DFT results

In4SbTe3 (space group #139), (100) slab, slab thickness = 12.3 Å; r²SCAN+SOC; density of states within about 0.2 eV of the Fermi energy 0.342 states/eV per atom
Ga2Mg6N (space group #225), (111) slab, slab thickness = 5.0 Å; rev-vdW-DF2 (remark: doubtful); density of states within about 0.2 eV of the Fermi energy 0.429 states/eV per atom
NiCo3 (space group #139), (100) slab, slab thickness = 3.5 Å; DFT-r2SCAN; density of states within about 0.2 eV of the Fermi energy 0.796 states/eV per atom; max. atomic spin moment m_s 2.022 μ_B
La2AsBi (space group #166); BEEF-vdW; density of states within about 0.2 eV of the Fermi energy 0.138 states/eV per atom
Cr7Nb6 (space group #166), (10-11) slab, slab thickness = 4.2 Å; DFT-r2SCAN; density of states within about 0.2 eV of the Fermi energy 1.239 states/eV per atom
Mo3Ti (space group #225), (110) slab, slab thickness = 11.0 Å; DFT (LDA) (remark: doubtful); density of states within about 0.2 eV of the Fermi energy 0.891 states/eV per atom
CoMnS2 (space group #115), ultrathin sheet, 3-layer slab; r²SCAN+rVV10; density of states within about 0.2 eV of the Fermi energy 0.580 states/eV per atom
Ru4WTa5 (space group #123); mBEEF; density of states within about 0.2 eV of the Fermi energy 1.004 states/eV per atom
SrCuGe (space group P63/mmc); DFT-HSE06; density of states within about 0.2 eV of the Fermi energy 0.461 states/eV per atom
ScAgAs2 (space group P4/nmm), (101) surface, 10.7 Å film; DFT-PBEsol; density of states within about 0.2 eV of the Fermi energy 0.425 states/eV per atom
Y3RhPd2InSn2 (space group Amm2), (110) surface, 7.1 Å film; r²SCAN+SOC; density of states within about 0.2 eV of the Fermi energy 0.465 states/eV per atom
Ca6O5F (space group #12), (010) slab, slab thickness = 10.1 Å; AM05; density of states within about 0.2 eV of the Fermi energy 0.187 states/eV per atom